DFT results

formula & symmetry & case & method & remark & result \\
\hline
wurtzite GaN & P63mc & Ni on Ga's site, charge 0, spin 3/2, about C3v symmetry, nucleus: Ni with 4 N at 1.94 to 1.95 Å, part of the defect and with the most spin & PBEsol on HSE06 geometries & transition-metal guests' couplings missed their lab check; much of the isotropic part may be the PAW potential's error; the orbital term is left out, and may be large & A$_{iso}$(⁶¹Ni) 37.7 MHz \\
Al & Fm-3m & under a constant hydrostatic pressure of 4 GPa, in tension along [111], other stresses relaxed, stress and strain counted from the hydrostatic state & DFT (PBEsol) & past the first instability in r2SCAN & true axial stress σ$_t$ under 32.5% tensile strain 15.7 GPa; true axial stress σ$_t$ under 35% tensile strain 15.8 GPa; true axial stress σ$_t$ under 37.5% tensile strain 15.7 GPa; true axial stress σ$_t$ under 40% tensile strain 15.6 GPa; true axial stress σ$_t$ under 42.5% tensile strain 15.4 GPa \\
TiSi2 & Fddd & Ge on Si's site & PBEsol on r²SCAN geometries & not checked against measurements & Ge impurity formation energy, referenced to bulk Ge and bulk Si 0.32 eV \\
gaseous AlHEt & - & name: ethylhydridoaluminium & binary-encounter-Bethe (BEB) theory on Hartree-Fock orbitals with an ωB97M-V threshold & not checked against measurements & peak electron-impact total ionization cross section (TICS) 9.78 Å²; electron energy E$_{max}$ at peak ionization cross section 62 eV \\
clean TiN(100) vs. amorphous Si$_3$N$_4$ (4.3 NH$_2$/nm², 4.3 NH/nm²) & - & initial uptake of tricarbonyl(1,3-cyclohexadiene)ruthenium after the inhibitor pyridine (100 Pa; a layer with a one-molecule gap in each cell wherever it stays), precursor supplied at 10 Pa & transition-state theory on rev-vdW-DF2//r²SCAN+rVV10 (no better than guessing on published processes) & this method missed its lab check on sticking probabilities; first steps on ideal surfaces, not a film's selectivity; one patch of a glass that a learned potential made; the slab has a lower form; this approach missed its lab check on selectivity; uptake on TiN(100) may be too low & lg of the uptake rate on TiN(100) relative to that on Si$_3$N$_4$, at 150 °C -7.3 \\
amorphous TiO$_2$ surface bearing 4.1 OH groups per nm² & - & reaction Ru(tmm)(CO)3 → Ru(tmm)(CO)2* + CO (Ru(tmm)(CO)3 = tricarbonyl(trimethylenemethane)ruthenium) at a full inhibitor layer of butanethiol (bound by BuSH + OH* → C4H9S* + H2O; 2.7 per nm²), slab cell with a surface area of 1.46 nm² & optB88-vdW//r²SCAN+rVV10 & not checked against measurements; one patch of a glass that a learned potential made & saddle-point energy relative to the isolated reactants 1.09 eV; surface reaction barrier starting from the adsorbed state 2.04 eV; change in transition-state energy due to the inhibitor (inhibited − uninhibited, most favorable site on each) 0.37 eV; energy of the adsorbed products relative to the separated reactants 0.87 eV; overall reaction energy, separated reactants to separated products 0.88 eV \\
the gas-phase dissociative ionization e⁻ + PH2(NEtMe) → PH2⁺ + NEtMe + 2 e⁻ & - & - & PBE0-D3(BJ)//ωB97X-D3(BJ) & not checked against measurements & thermochemical threshold at 0 K 12.63 eV \\
δ-Ni$_2$Si(100) slab in which one Ni atom 0.7 Å below the Ni-terminated surface is replaced by As & - & unit cell with b < a < c, As leaves the site during geometry optimization & RPBE on rescaled rev-vdW-DF2 geometries & the same calculation in rev-vdW-DF2 missed its lab check on pure metals; the clean slab may be magnetic & As_Ni defect formation energy with chemical potentials from gas-phase AsH$_3$ minus 3/2 H$_2$ for As and the ferromagnetic elemental solid for Ni -0.14 eV \\
pseudomorphic Hf on Mg(0001) & - & - & r²SCAN+rVV10 & - & epitaxial strain vs. relaxed hcp (0001) of the film material (tension > 0) -0.3 % \\
lone chromium atom on a free-standing one-layer 1H-MoTe$_2$ membrane with one missing Te atom in the top face & - & - & r²SCAN+rVV10 & this method missed its lab check & −ΔE$_{ads}$ at the most stable site, relative to the free atom 3.09 eV; E$_{TS}$ − E$_{free}$ atom for penetration through the sheet -0.16 eV; E$_f$ at the lowest-energy site (μ_Cr = bulk Cr) 0.66 eV; saddle-point energy for Cr permeation through the sheet, relative to bulk Cr 3.59 eV; energy at the most stable site relative to an adatom on the pristine sheet -1.97 eV; transition-state energy for passing through the sheet, relative to an adatom on the pristine sheet 0.97 eV \\
missing O atom with 2 H atoms added, near the boundary of amorphous Al$_2$O$_3$ on amorphous InGaZn$_4$O$_7$ & - & 0.2 angstroms inside the Al$_2$O$_3$ (amorphous) from interface 1 & r2SCAN meta-GGA & one site in one model; the passivant doesn't stay bonded at the defect; a nearby site is lower; a lower state of another sort isn't counted; its depth differs with its charge; the same calculation in HSE06 missed its lab check & (+4/+2) charge transition level above the VBM of amorphous InGaZn$_4$O$_7$ 0.57 eV \\
glassy InGaZnO$_4$ & - & Ga atom (neighbours O at 1.88, 1.92, 2.00 and 2.14 Å; H at 1.60 Å; nearest metal Ga at 3.06 Å; 1.6 Å from the defect) at interstitial H (charge -1; as H on metal; nearest metals Ga at 1.6 Å, Ga at 2.6 Å, In at 2.7 Å, Zn at 2.9 Å and Ga at 3.0 Å) & LAK ΔSCF on r²SCAN geometries & not checked against measurements; a learned potential made the glass; usually not the lowest form at this charge; without the cell's charged background, about 0.2 eV higher per unit of positive charge & Ga 2p core-level shift (CLS) from the mean Ga binding energy in the pristine film -0.49 eV \\
elementary step I2_ads → 2 I_ads at the Si-terminated CoSi$_2$(111) surface & - & - & optB88-vdW//rev-vdW-DF2 & not checked against measurements & reaction energy E$_{rxn}$, non-interacting separate adsorbates -1.59 eV \\
Ni diffusion along the Σ5 (210)[001] symmetric tilt grain boundary in fcc Cu & - & - & RPBE & the same calculation in r2SCAN missed its lab check & segregation energy relative to the most stable site in bulk Cu (negative = favourable) 0.00 eV \\
Pt$_5$La & P6/mmm & r2SCAN-relaxed structure & DFT (PBEsol) & - & product of bulk resistivity and electron mean free path for current along a, with constant mean free path 13.9 ×10⁻¹⁶ Ω m²; product of bulk resistivity and electron mean free path for current along c, with constant mean free path 7.11 ×10⁻¹⁶ Ω m²; resistivity-mean free path product ρλ in the constant-λ approximation (from the orientationally averaged conductivity) 10.5 ×10⁻¹⁶ Ω m² \\
the gas-phase reaction [Al(NCO)3]2 → 2 Al(NCO)3 & - & - & CCSD(T)//PBE0-D3(BJ) & not checked against measurements & ΔH$_{diss}$(298 K) 197.6 kJ mol⁻¹ \\
hydrolytic cleavage of the Si-Si bond of Si(OH)$_2$F-SiH$_3$ in liquid water (cluster model for Si) & - & microsolvated by 3 additional waters, in pure water, associative channel & ωB97M-V/SMD//B3LYP-D4 & this method missed its lab check & Gibbs free energy of activation ΔG‡ at 25 °C for the greatest climb from the reactants or any previously reached minimum 84.3 kJ mol⁻¹; log10 of the pseudo-first-order Eyring rate constant per bond in s⁻¹ at 25 °C in pure water -2.0 \\
surface-bound SiClI on (210)-oriented TiSi (silicon termination, axial lengths b < c < a) & - & - & optB88-vdW//rev-vdW-DF2 & the same calculation in rev-vdW-DF2 missed its lab check & formation energy w.r.t. HCl(g) + SiH$_4$(g) + HI(g) + H$_2$(g) -2.88 eV \\
amorphous Al$_2$O$_3$ surface bearing 7.2 OH groups per nm² & - & reaction C4H4N* + H2 → pyrrole + H* at a full inhibitor layer of pyrrole (bound by pyrrole + OH* → C4H4N* + H2O; 2.7 per nm²), slab cell with a surface area of 1.11 nm² & r²SCAN+rVV10 & one patch of a glass that a learned potential made; the slab has a lower form & H–N separation at the saddle point for the bond that forms 1.28 Å; H–Al separation at the saddle point for the bond that forms 1.81 Å; H-H distance at the transition state, for a bond that the reaction breaks 1.06 Å; d$_{TS}$(N–Al) of the bond cleaved in the reaction 2.14 Å; TS imaginary frequency (lower bound) 968 cm⁻¹; zero-point energy correction to the transition-state energy relative to the separated reactants 0.15 eV \\
monoclinic (P21/c) ZrO2 with Ge on 3.12% of the cation sites and uncompensated vacancies on 1.56% of the O sites & - & stress-free, one quasi-random Zr31GeO63 cell & HSE06 hybrid DFT & not checked against measurements & ε$_r$^S (static, mean) 19.2; tr(ε$_∞$)/3 4.54; lowest principal low-frequency permittivity at constant strain, electronic plus ionic 16.5; intermediate principal component of the static permittivity tensor (clamped) 19.9; largest principal static relative permittivity ε^S 21.2 \\
gas-phase reaction ZnF2 → ZnF + F & - & - & CCSD(T)//PBE0-D3(BJ) & - & molar enthalpy of reaction at 298 K 506.2 kJ mol⁻¹ \\
Si-doped SnO$_2$ (P42/mnm, 3.12% of Sn sites substituted, 8.6×10²⁰ cm⁻³) & - & periodic dopants in the neutral charge state, lattice vectors of the r2SCAN-relaxed undoped host, spin-orbit effects omitted & HSE06 on r²SCAN geometries & not checked against measurements & number of itinerant carriers in the host bands per dopant 0.00; calculated E$_C$ − E$_V$ of the undoped host 2.827 eV; calculated E$_{LUMO}$ − E$_{HOMO}$ of the doped cell over the sampled k-points 2.662 eV \\
4H-SiC & P63mc & Be on C's site, on the quasi-cubic site of C, net spin 0 μB at charge +2 and 1 μB at charge +1, in a metastable form at charge +1 & r2SCAN meta-GGA & it has rearranged away from the named sites; one charge is never the lowest (negative U); such barriers missed their lab check, and real ones can be far lower & classical barrier to electron trapping by the defect in charge state +2, from configuration-coordinate curves 1.01 eV; Marcus barrier for electron capture in charge state +2 0.62 eV; E$_b$,p (classical, CC diagram, q = +1 before capture) 0.15 eV; Marcus hole-capture barrier, q = +1 0.14 eV \\
clean Si(001)-2×1, strained by +3.0% in its plane & - & reaction SiH2Cl2(g) → SiH2Cl* + Cl* (dissociative adsorption; the two halves go to facing atoms of two dimer rows) at whichever two nearby dimer atoms give the lowest path (bare Si and bare Si), 2.51 nm² cell & r²SCAN+rVV10 & this method missed its lab check on barriers; a bare dimer is flat rather than buckled in some state; a barrierless path may exist; on this stretched face a flat dimer may be lower; the surface has already gained unpaired spins & barrier height referenced to the adsorbed state 0.02 eV; overall reaction barrier, maximum energy rise from any state to a subsequent state 0.02 eV \\